Calculations on the reaction C6H5S* + H2 → PhSH + H* at a full inhibitor layer of benzenethiol (bound by PhSH → C6H5S* + ½ H2; 2.8 per nm²) on bare TiN(100) (1.78 nm² cell, gas at 10 Pa) with transition-state theory on rev-vdW-DF2//r2SCAN+rVV10 (remark: r2SCAN+rVV10 missed its lab check on layers' densities and losses; other bonds change too) yield a −k_B d ln k_des/d(1/T) of the gaseous product at 250 °C of 1.27 eV and a 250 °C desorption rate constant of the gaseous product, as log10(k/s⁻¹) of 5.8.
Calculations on the reaction C6H15OSi* + H2O → C6H16OSi + OH* at a full inhibitor layer of butyl(dimethylamino)dimethylsilane (bound by SiMe2(nBu)(NMe2) + H* → SiC6H15* + C2H7N; 2.5 per nm²) on amorphous HfO2 with 6.7 OH per nm² (1.19 nm² cell, gas at 10 Pa) with transition-state theory on optB88-vdW//r2SCAN+rVV10 (remark: r2SCAN+rVV10 missed its lab check on layers' densities and losses; one patch of a glass that a learned potential made; other bonds change too) yield a −k_B d ln k_des/d(1/T) of the gaseous product at 250 °C of 1.27 eV and a 250 °C desorption rate constant of the gaseous product, as log10(k/s⁻¹) of 7.4.
Calculations on the reaction O-H* + RuCpEt(CO)2 → O-Ru(C5H5)(CO)2* + C2H6 (RuCpEt(CO)2 = dicarbonyl(cyclopentadienyl)(ethyl)ruthenium) at a full inhibitor layer of bis(dimethylamino)dimethylsilane (bound by SiMe2(NMe2)2 + H* → SiC4H12N* + C2H7N; 2.1 per nm²), less one molecule per cell, on a-SiO₂ with an OH site density of 4.1 sites/nm² (lateral cell area 1.45 nm², under 10 Pa of gas) with transition-state theory on r2SCAN+rVV10 (remark: not checked against measurements; one patch of a glass that a learned potential made; the reference layer relaxed to a lower form; the slab has a lower form; with estimated vibrations) yield an Arrhenius activation energy of the reaction from the adsorbed state at 250 °C of 1.82 eV, a log10(A / s⁻¹) for the reaction from the adsorbed state at 250 °C of 12.8, a log10[k(250 °C)/s⁻¹] for the adsorbed precursor state reacting of -4.7, a log10 of the rate constant of the reverse reaction in s⁻¹ at 250 °C of -4.8, a −k_B d ln k_des/d(1/T) of the gaseous product at 250 °C of 0.14 eV and a lg(A/s⁻¹), desorption of the gaseous product, T = 250 °C of 14.0.